Sr5CaO6 [C2/m] was studied in HSE06, where its lattice thermal conductivity along a at 300 K by the Boltzmann equation in HSE06 equals 6.32 W/(m K), its lattice thermal conductivity along b at 300 K by the Boltzmann equation in HSE06 equals 5.48 W/(m K), its lattice thermal conductivity along c at 300 K by the Boltzmann equation in HSE06 equals 6.06 W/(m K), its free path beyond which half of the heat is carried at 300 K by the Boltzmann equation in HSE06 equals 51.9 nm, its mean lattice thermal conductivity with one isotope of each element at 300 K by the Boltzmann equation in HSE06 equals 5.85 W/(m K) and its share of the heat-carrying phonons' scattering that is by four-phonon collisions at 300 K by the Boltzmann equation in HSE06 equals 8.6 %. Ba2HfO4 [I4/mmm] was studied in a calculation of effective masses (r2SCAN on HSE06's structure, without spin-orbit coupling), where its distance from the electrons' edge to the other spin's equals 0.00 eV, its electrons' distance to the next band at their edge equals 0.24 eV, its holes' least distance to the next band, among the states near their edge equals 0.24 eV, its hole mass in the lightest direction equals 0.93 mₑ, its hole mass in the heaviest direction equals 3.39 mₑ and its distance from the holes' edge to the other spin's equals 0.00 eV. A (111)-oriented surface of BiIrO4 [C2/c] was studied in r²SCAN, where its work function equals 5.96 eV. The (150) surface of Fe3Al2Si4 [Cmcm] (no spin) was studied in r²SCAN, where its surface energy equals 1.98 J/m2. Within r²SCAN, NdZnGa3 [I4mm] is found to have a formation energy of -0.54 eV/atom. Within HSE06, Ca4Bi2O9 [P-3c1] is found to have a theoretical least direct gap of 3.39 eV, a density of 5.56 g/cm³ and an energy above competing phases of -34 meV/atom. bixbyite Dy2O3 was studied in r2SCAN+rVV10, where its density equals 8.40 g/cm³ and its energy above competing phases equals -600 meV/atom. In the lab, it shows a density of 8 g/cm³. Within HSE06, K2HgSnTe4 [I-42m] is found to have a lattice thermal conductivity along a at 300 K by the Boltzmann equation in HSE06 of 0.33 W/(m K), a lattice thermal conductivity along b at 300 K by the Boltzmann equation in HSE06 of 0.33 W/(m K), a lattice thermal conductivity along c at 300 K by the Boltzmann equation in HSE06 of 1.07 W/(m K), a free path beyond which half of the heat is carried at 300 K by the Boltzmann equation in HSE06 of 10.4 nm, a mean lattice thermal conductivity with one isotope of each element at 300 K by the Boltzmann equation in HSE06 of 0.58 W/(m K) and a share of the heat-carrying phonons' scattering that is by four-phonon collisions at 300 K by the Boltzmann equation in HSE06 of 15.3 %. Within r²SCAN, Y3InS6 [Cmc2_1] is found to have a shear modulus of 32 GPa and a Young's modulus of 82 GPa. Within a model fitted to full electron-phonon transport (PBEsol, on bands fitted to HSE06's, with spin-orbit coupling), Cd3In2S6 [R3] is found to have a best power factor with holes, as a mean over directions, by a model fitted to full matrix elements of 4.4 μW/(cm K²). BaP2 [P2_1/c] was studied in r2SCAN+rVV10, where its formation energy equals -1.02 eV/atom. Pr2Pt2In [P4/mbm] was studied in r²SCAN, where its volume equals 24.2 Å³/atom. CsBrF4 [Immm] was studied in HSE06+D3, where its magnetic moment equals 0.00 μB/atom. Li4Ca2MgSi2N6 [C2/m] was studied in Boltzmann equation in r2SCAN, where its share of the lattice thermal conductivity that is tunnelling between modes at 300 K by the Boltzmann equation in r2SCAN equals 7.00 %, its ratio of the best direction's lattice thermal conductivity to the worst's at 300 K by the Boltzmann equation in r2SCAN equals 1.67, its lattice thermal conductivity in its worst direction at 300 K by the Boltzmann equation in r2SCAN equals 5.95 W/(m K), its mean width of the phonons, as a share of their frequency, in r2SCAN at 300 K equals 2.2 % and its mean lattice thermal conductivity in r2SCAN at 300 K equals 7.4 W/(m K). Within r2SCAN with the coupling to phonons, Zr2NiAs [P2_1/m] is found to have a Sommerfeld coefficient γ in r2SCAN, with any correction for spin-orbit coupling of 7.42 mJ/(mol K²). FeIr2 [Immm] was studied in r²SCAN, where its volume equals 13.6 Å³/atom.